{"compound": "MgZn4O5", "space_group": "#119", "system": "+3% biaxial strain in the (110) plane", "method": "PBEsol", "hole effective mass m_h* harmonically averaged over directions [m_e]": 0.516, "E(ε) − E(0) [meV per atom]": 5.766, "average in-plane stress (σ_xx + σ_yy)/2 (tensile > 0) [GPa]": 2.546}
{"compound": "TiSi4C5", "space_group": "#160", "method": "GFN1-xTB (tight binding)", "hole effective mass m_h* harmonically averaged over directions [m_e]": 1.302}
{"compound": "Hf3ZrO8", "space_group": "P-42m", "system": "-1% uniaxial strain along [001]", "method": "LDA", "remark": "doubtful", "hole effective mass m_h* harmonically averaged over directions [m_e]": 1.562}
{"compound": "La2Y3LuO9", "space_group": "#8", "method": "PBE", "remark": "doubtful", "hole effective mass m_h* harmonically averaged over directions [m_e]": 6.622}
{"compound": "BaTiO3", "space_group": "#38", "method": "SCAN", "remark": "doubtful", "hole effective mass m_h* harmonically averaged over directions [m_e]": 1.250}
{"compound": "Pb2AlTaO6", "space_group": "#225", "method": "PBE", "hole effective mass m_h* harmonically averaged over directions [m_e]": 0.464, "G_VRH [GPa]": 88.71, "Young's modulus (Voigt–Reuss–Hill average) [GPa]": 227.0, "elastic tensor component C11 [GPa]": 261.1, "elastic tensor component C12 [GPa]": 127.0}
{"compound": "W3MoS8", "space_group": "#44", "system": "+0.75% biaxial strain in the (010) plane", "method": "LDA", "hole effective mass m_h* harmonically averaged over directions [m_e]": 0.619}
{"compound": "Ba2LaTaO6", "space_group": "#148", "system": "+4.5% biaxial strain in the (0001) plane", "method": "r²SCAN", "remark": "doubtful", "hole effective mass m_h* harmonically averaged over directions [m_e]": 2.672}
{"compound": "YGaAl2N4", "space_group": "#156", "method": "revPBE", "hole effective mass m_h* harmonically averaged over directions [m_e]": 0.868}
{"compound": "In5AlP6", "space_group": "#156", "method": "PBEsol+D3(BJ)", "hole effective mass m_h* harmonically averaged over directions [m_e]": 0.216, "G_VRH [GPa]": 32.78, "Young's modulus (Voigt–Reuss–Hill average) [GPa]": 85.48, "elastic tensor component C11 [GPa]": 119.0, "elastic tensor component C12 [GPa]": 53.72}
{"compound": "tetragonal BiOBr", "system": "+2.4% biaxial strain in the (001) plane, other dimensions held", "method": "PBE+D3(BJ)", "hole effective mass m_h* harmonically averaged over directions [m_e]": 1.280, "E(ε) − E(0) [meV per atom]": 11.74, "average in-plane stress (σ_xx + σ_yy)/2 (tensile > 0) [GPa]": 3.714}
{"compound": "GeTi3O8", "space_group": "P312", "method": "LDA", "remark": "doubtful", "hole effective mass m_h* harmonically averaged over directions [m_e]": 1.675}
{"compound": "Sn2SSe", "space_group": "#31", "method": "rVV10", "hole effective mass m_h* harmonically averaged over directions [m_e]": 0.300}
{"compound": "Lu2Ge2O5", "space_group": "#164", "system": "at 3 GPa", "method": "r²SCAN", "hole effective mass m_h* harmonically averaged over directions [m_e]": 1.496}
{"compound": "GeSiO4", "space_group": "#4", "method": "PBE+D3", "hole effective mass m_h* harmonically averaged over directions [m_e]": 2.439}
{"compound": "ZrTi3O8", "space_group": "#115", "system": "-1.2% biaxial strain in the (110) plane", "method": "r²SCAN", "remark": "doubtful", "hole effective mass m_h* harmonically averaged over directions [m_e]": 3.012}
{"compound": "chalcopyrite MgGeAs2", "system": "on the lattice of CdGeAs2", "method": "r²SCAN", "hole effective mass m_h* harmonically averaged over directions [m_e]": 0.180}
{"compound": "Pb2BiTaO6", "space_group": "#25", "method": "rev-vdW-DF2", "remark": "doubtful", "hole effective mass m_h* harmonically averaged over directions [m_e]": 1.391}
{"compound": "KNaNb2O6", "space_group": "#160", "method": "PBEsol", "remark": "doubtful", "hole effective mass m_h* harmonically averaged over directions [m_e]": 1.573}
{"compound": "KY2CuS4", "space_group": "#63", "system": "+1% biaxial strain in the (001) plane, other dimensions held", "method": "PBE", "remark": "doubtful: the differences between the cells may be largely numerical noise or rounding", "hole effective mass m_h* harmonically averaged over directions [m_e]": 0.656}
{"compound": "Pb8S3Se5", "space_group": "#6", "method": "PBEsol", "remark": "doubtful: the gap is so narrow that the bands may be inverted", "hole effective mass m_h* harmonically averaged over directions [m_e]": 0.105}
{"compound": "alpha-Ga2O3", "space_group": "#167", "system": "-1.2% uniaxial strain along [11-20]", "method": "PBEsol", "remark": "doubtful", "hole effective mass m_h* harmonically averaged over directions [m_e]": 1.318}
{"compound": "h-BN", "space_group": "P63/mmc", "system": "-2.4% uniaxial strain along [1-100]", "method": "rev-vdW-DF2", "remark": "doubtful", "hole effective mass m_h* harmonically averaged over directions [m_e]": 1.138}
{"compound": "ScInN2", "space_group": "#166", "method": "PBE", "hole effective mass m_h* harmonically averaged over directions [m_e]": 0.420}
{"compound": "Sc2GaN3", "space_group": "I4/mmm", "method": "WC", "hole effective mass m_h* harmonically averaged over directions [m_e]": 0.344, "G_VRH [GPa]": 144.7, "Young's modulus (Voigt–Reuss–Hill average) [GPa]": 351.7, "elastic tensor component C11 [GPa]": 417.4, "elastic tensor component C12 [GPa]": 65.19}
{"compound": "Cu4TiS4", "space_group": "#121", "system": "-3% biaxial strain in the (001) plane", "method": "PBEsol", "remark": "doubtful", "hole effective mass m_h* harmonically averaged over directions [m_e]": 1.777}
{"compound": "AlB2N3", "space_group": "Cm", "system": "+2.4% biaxial strain in the (001) plane, other dimensions held", "method": "rev-vdW-DF2", "hole effective mass m_h* harmonically averaged over directions [m_e]": 1.091, "E(ε) − E(0) [meV per atom]": 23.89, "average in-plane stress (σ_xx + σ_yy)/2 (tensile > 0) [GPa]": 17.24}
{"compound": "Pb8S6SeTe", "space_group": "#166", "system": "-1.5% uniaxial strain along [0001]", "method": "PBE", "hole effective mass m_h* harmonically averaged over directions [m_e]": 0.144, "E(ε) − E(0) [meV per atom]": 1.002, "uniaxial stress (tension positive) [GPa]": -0.726}
{"compound": "Cs2LiInCl6", "space_group": "#166", "method": "r²SCAN", "hole effective mass m_h* harmonically averaged over directions [m_e]": 1.718}
{"compound": "strontianite (SrCO3)", "system": "on the lattice of CaCO3", "method": "PBE", "hole effective mass m_h* harmonically averaged over directions [m_e]": 2.165}
{"compound": "SnCdSe2", "system": "2D form, on the lattice of SnHgSe2", "method": "PBEsol", "hole effective mass m_h* harmonically averaged over directions [m_e]": 0.672}
{"compound": "Pb2ZrHfO6", "space_group": "#99", "method": "PBEsol", "hole effective mass m_h* harmonically averaged over directions [m_e]": 0.562, "energy relative to the Pmm2 phase [meV per atom]": -0.07}